Computed values

- (30-1)-oriented Zn2TeSe surface [Cm], terminated by Zn2TeSe (out of Zn3Te2Se2), with Zn beneath, from the bulk band edges: HSE06 EA 3.8 eV
- monoclinic HfO2 [P21/c], Ca on Hf's site next to interstitial Cu: HSE06 metastable (-/2-) thermodynamic transition level above the valence band edge 5.31 eV, metastable (-/2-) thermodynamic transition level below the conduction band edge 0.38 eV, metastable (2-/3-) thermodynamic transition level above the valence band edge 5.06 eV, metastable (2-/3-) thermodynamic transition level below the conduction band edge 0.62 eV